DFT results

* rock-salt SrO in Fm-3m: DFT (LDA) highest Γ-point phonon frequency of the simulation cell 319.9 cm⁻¹
* ordered TaAs$_{1.25}$P$_{0.75}$ in No. 1: DFT-r2SCAN highest Γ-point phonon frequency of the simulation cell 373.2 cm⁻¹, TaP$_2$–TaAs$_2$ mixing energy (C2/m endmembers as reference) 14.07 meV per atom
* MgTlInZnF6 in F-43m: vdW-DF2 highest Γ-point phonon frequency of the simulation cell 428.2 cm⁻¹, MgTl$_2$ZnF$_6$–MgIn$_2$ZnF$_6$ mixing energy (Fm$\bar{3}$m endmembers as reference) -0.136 meV per atom
* Li2SnPbSe3 in Cm: DFT-HSE06 highest Γ-point phonon frequency of the simulation cell 371.3 cm⁻¹, Li$_2$Sn$_2$Se$_3$–Li$_2$Pb$_2$Se$_3$ mixing energy (C2/m endmembers as reference) -0.571 meV per atom